Computed values

monoclinic potassium nickel oxide KNi2O4 in P2_1/m / r2SCAN+U / energy of formation -1.16 eV/atom